DFT results

When tetragonal BiSnO2Cl in I4mm, No. 107 is calculated with rev-vdW-DF2, the me* is 0.29 m0.
When tetragonal Cd4CsP2As in P4/mmm, No. 123 is calculated with r²SCAN, the softest optical mode frequency at q = 0 (negative if unstable) is 36.67 cm^-1.
We ran HSE12s on tetragonal In2CdZnMg2 in P-4m2, No. 115 and found that its calculated band-gap energy is 0.00 eV.
We ran optB88-vdW on trigonal TaHf2Se3Te3 in P3m1, No. 156 ((0001) biaxial strain, ε = -3%) and found that its cell volume per atom is 26.3 Å³ per atom.